First-principles data

- amorphous InGaZnO4 surface with OH at an areal density of 6.9 nm⁻², C atom (in C8H19N2Ta; bonded to 3 H and C; one of 5 alike) of the adsorbed product of the step O-H* + O-Ta(NtBu)(NEt2)2* → (O)2Ta(NtBu)(NEt2)* + HNEt2 (earlier: Ta(NtBu)(NEt2)3 binds at O-H and loses NEt2 as HNEt2), surface concentration Γ = 0.86 nm⁻²: r2SCAN+rVV10 (remark: one small patch, and a learned potential made the glass; the surface is metastable, as it has a lower form; the product may have lower forms) bonded C–H distance 1.09 Å, length of the C–C bond 1.53 Å, height along the surface normal, measured from the adsorbate-free slab's topmost heavy atom 2.9 Å
- baddeleyite (ZrO2), N interstitial defect, N↑ − N↓ equivalent to 0 μB at q = +3 and 1 μB at q = +2: r2SCAN meta-GGA offset ΔQ of the potential energy curve minima for charge states +3 and +2 1.92 amu^½ Å, largest shift in atomic position between the relaxed +3 and +2 charge states 0.15 Å
- amorphous Ga-Zn oxide (Ga:Zn = 1:2), O atom (bonded to 4 Zn at 1.87 to 2.16 Å), defect-free, quenched sample 4: r2SCAN with semicore states (remark: such values missed their lab check; a learned potential made the glass) ¹⁷O quadrupolar coupling constant C_Q 1.96 MHz
- monoclinic HfO2 (P21/c), Ba on Hf's site next to Zr on Hf's site, charge -1, spin 1/2, about C1 symmetry, nucleus: Ba with 8 O at 2.38 to 3.28 Å, part of the defect, 4.43 Å from the atom with the most spin: r2SCAN on HSE06 geometries (remark: this charge is never the stable one; the isotropic part lacks core polarization) isotropic ¹³⁷Ba hyperfine coupling a 96.0 MHz, anisotropic ¹³⁷Ba hyperfine parameter b (A∥ = a + 2b) 30.8 MHz
- the aqueous cleavage of the Sn-O bond of Sn(OH)-OSnOH (a cluster model of SnO) by HCl, 3 further explicit waters, etchant at 1 mol/L, its parts already together, a path on which the metal first binds the new group: ωB97M-V/C-PCM//B3LYP-D4 (remark: this method missed its lab check; includes the metal's uptake of water; the metal may hold too few waters; forms with a further bridge, which can be much lower, were left out) free energy of the pre-reaction complex with respect to the isolated reactants at 25 °C -138.1 kJ mol⁻¹, G(TS1) − G(separated reactants) at 25 °C (forming Sn–Cl and breaking Sn–O with H transfer) -143.3 kJ mol⁻¹, ΔG(INT) relative to isolated reactants (bond unbroken, new metal-bound group other than H₂O, T = 25 °C) -139.8 kJ mol⁻¹, G_rel of the product complex (25 °C, reference: infinitely separated reactants) -131.7 kJ mol⁻¹
- β-Si3N4, substitutional Tc on the Si site, overall spin moment 1 μB when the defect charge is -2, 0 μB when it is -3, metastable arrangement when it is -2: HSE06 hybrid DFT (remark: one charge is never the lowest (negative U); such energies were too low in their lab check) Eem^vert (e⁻ capture, initial q = -2) 1.62 eV, vertical photoionisation energy for electron release from charge state -3 3.14 eV, Eem for hole capture at q = -3 (vertical, if radiative) 2.63 eV, Franck-Condon photoionization energy for hole release from charge -2 4.15 eV
- cristobalite-like GeSe2 (I-42d), substitutional Sc on the Ge site, dopant-favourable growth limit, (Δμ_Sc, Δμ_Ge) = (-4.95, -0.9) eV with respect to the elements: r2SCAN+rVV10 with HSE06 band edges (remark: not checked against measurements) energy of formation for net charge +1 with the electron chemical potential at the VBM 1.61 eV, energy of formation for net charge -1 with the electron chemical potential at the VBM 2.49 eV, formation energy ΔEf with the Fermi level at the center of the bandgap 1.30 eV
- interstitial hydrogen close to the interface of a-SiO2 on 1L MoS2, at a depth of 0.4 Å inside the single-layer MoS2 measured from interface 1, with 1 O bond(s) in the +1 charge state and 1 S bond(s) in the -1 charge state: HSE06+D3(BJ) (remark: one site in one model; a metastable level; this method missed its lab check) optical (0 → -1) transition level above the monolayer MoS2 VBM 2.10 eV, E_relax after vertical transition (0 → -1) 0.30 eV, optical (-1 → 0) transition level above the monolayer MoS2 VBM 1.57 eV, E_relax after vertical transition (-1 → 0) 0.23 eV, total mass-weighted displacement, 0/-1 3.3 amu^½ Å
- a 5-atom Bi cluster on a free monolayer of MoS2, with one top S in 16 missing, lowest form found, unreacted with the surface: GGA-PBEsol (remark: the same calculation in r2SCAN+rVV10 missed its lab check; each separated part has a vacancy of its own) average adatom–adatom binding energy per atom of the cluster, isolated-adatom reference (positive = attractive) -0.69 eV, energy required to detach a single atom from the cluster onto the bare surface as an isolated adatom -0.55 eV, reaction energy for dissociation into adsorbed fragments of 3 and 2 atoms 1.37 eV
- NiSi(010) surface step NiI2(ad) → NiI(ad) + I(ad) (Ni/Si-terminated, cell edges b < a < c): r2SCAN+rVV10//rev-vdW-DF2 (remark: the same calculation in rev-vdW-DF2 missed its lab check) barrier height from the adsorbed reactant to the transition state 0.08 eV
- reaction SiH3N(CH3)2* → SiH2N(CH3)2* + H* on Si-terminated CoSi2(111) precovered with 2.7 Me-amd per nm², 1.49 nm² cell, Me-amd: N,N'-dimethylacetamidinate: rev-vdW-DF2 (remark: this method missed its lab check on clean surfaces' barriers; the layer has a lower arrangement that the search missed) transition-state energy relative to the gas-phase reactant 0.26 eV
- CH3OH* → CH2OH* + H* on Rh(211) at an hfac precoverage of 1.7 nm⁻², 1.78 nm² cell, hfac: hexafluoroacetylacetonate: harmonic transition-state theory on RPBE//rev-vdW-DF2 (remark: the layer has a lower arrangement that the search missed; the layer rearranges into a higher form than its reference, and a lower one may exist; the search may have missed a lower arrangement of the layer) lg(k_fwd/s⁻¹) at 200 °C 0.0, lg(k_fwd/s⁻¹) at 300 °C 2.0, lg(k_fwd/s⁻¹) at 400 °C 3.5, log10 of the reverse rate constant in s⁻¹ at 300 °C, per site at unit coverages 1.5